crystal & symmetry & case & functional & average surface energy of the two slab faces [J/m^2] & mean surface stress (f$_{xx}$ + f$_{yy}$)/2 (tension positive) [N/m] \\
\hline
Fe6Ga5 & C2/m & (110) surface, ending in half a plane of Ga over FeGa and, on the other side, ending in half a plane of Ga over Fe & DFT (r2SCAN) & 1.84 & 1.5 \\
(001)-oriented IrO$_{5}$V surface & #15 & O-terminated, with Ir beneath and, on the other side, O-terminated, with VO beneath & DFT (r2SCAN) & 1.11 & 0.5 \\
(01$\bar{1}$8)-oriented AlAs$_{2}$In surface & #160 & As-terminated, with InAlAs beneath and, on the other side, InAlAs-terminated, with As beneath & r2SCAN+rVV10 & 0.79 & 0.6 \\
LaAl4 & I4/mmm & (101) surface, ending in La over Al and, on the other side, ending in Al over Al and Al & DFT (r2SCAN) & 1.06 & 0.8 \\
(111)-oriented α-Cr$_{2}$Ti surface & - & Ti-terminated, with Cr beneath and, on the other side, terminated by 3 Cr, with Ti beneath & DFT (r2SCAN) & 3.41 & 1.8 \\
(0001)-oriented AlNdNi surface & #189 & Ni$_{2}$Al$_{3}$-terminated, with Nd$_{3}$Ni beneath and, on the other side, Nd$_{3}$Ni-terminated, with Ni$_{2}$Al$_{3}$ beneath & DFT (r2SCAN) & 1.56 & 0.7 \\
(111)-oriented LaMgNi$_{4}$ surface & #216 & Ni-terminated, with La beneath and, on the other side, Mg-terminated, with 3 Ni beneath & DFT (r2SCAN) & 1.56 & 2.5 \\
(001)-oriented Nb$_{5}$Se$_{8}$Sr surface & #12 & Se-terminated, with Se and Se beneath and, on the other side, Nb-terminated, with SrSe$_{2}$ beneath & DFT (r2SCAN) & 0.71 & 0.2 \\
(20$\bar{1}$)-oriented Ba$_{2}$Ir$_{3}$O$_{10}$ surface & #12 & Ba$_{2}$O$_{4}$-terminated, with O beneath and, on the other side, O-terminated, with Ir beneath & DFT (r2SCAN) & 1.14 & -1.0 \\
(001)-oriented m-B$_{3}$Ni$_{4}$ surface & - & B-terminated, with 2 Ni beneath and, on the other side, Ni-terminated, with B beneath & DFT (r2SCAN) & 2.11 & 3.1 \\
(20$\bar{1}$)-oriented Al$_{23}$Ni$_{6}$Y$_{4}$ surface & #12 & Al-terminated, with Al and Al beneath and, on the other side, Al-terminated, with YNi beneath & DFT (r2SCAN) & 1.62 & 1.4 \\
Hf2TiPd4As4 & Pm & (100) surface, ending in Ti over Pd and, on the other side, ending in Pd over As, As, Pd, Hf, Hf, Pd, As, As, Pd and Ti & DFT (r2SCAN) & 1.15 & -1.4 \\